- MgRh<sub>2</sub>Sn (Fm-3m), (111) slab: r2SCAN surface energy 1.6 J/m2
- La<sub>4</sub>ThSb<sub>5</sub> (I4/m), (100) slab: r2SCAN surface energy 0.8 J/m2
- Sr<sub>2</sub>InTaO<sub>6</sub> (I4/m), (100) slab: r2SCAN surface energy 1.3 J/m2
- NbAsO5 (C2/c), (11-2) surface: r2SCAN+rVV10 surface energy 1.1 J/m2